We ran DFT (PBEsol) on Ba₂CuF₆ [I4/mmm, No. 139] (remark: doubtful) and found that its ΔEf is -3.06 eV per atom.
We ran DFT (r2SCAN) on Hf₂Ti₄PdSb [Pm, No. 6] and found that its ΔEf is -0.35 eV per atom.
We ran optB88-vdW on CsPbI₂Br [Pmmm, No. 47] and found that its ΔEf is -1.45 eV per atom.
When MoNi₃Co₂ [P6̄m2, No. 187] is calculated with vdW-DF-C09 (remark: doubtful: it includes the strain energy of another functional's geometry), the ΔEf is 0.12 eV per atom.